With r2SCAN+rVV10, we obtain for RhSbAs (P21/c) a crystal density of 8.48 g/cm³, an E_hull (compound itself excluded from the hull) of -25 meV atom⁻¹ and a cohesive energy of the solid of 4.44 eV per atom. Experimentally, it has a density of 8.55 g/cm³ (arsenopyrite, 298 K).

With an index that was given by hand, we obtain for 9R metallic lithium (gap: HSE06, wavelength: 193, period: 100, width: 30, height: 150) (remark: with an index that was given by hand) an extinction ratio of the wire-grid polariser at a wavelength of 193 nm of -15.9 dB, a WGP transmission T (λ = 193 nm) of 2 %, a real part of the film's complex refractive index at 193 nm of 0.30 and a film k at 193 nm of 0.49.

Calculations on orthorhombic Hf₂CuGe₄ (No. 63) with GGA-PBEsol yield an E_f of -0.52 eV per atom.

Calculations on In2Te3 (Cc) (wavelength: 405, thickness: 500, diameter: 20, bias: 1.2, gap: HSE06, bands: semilocal) with HSE06, with r2SCAN's spin-orbit correction yield a calculated photodiode Eg of 1.14 eV.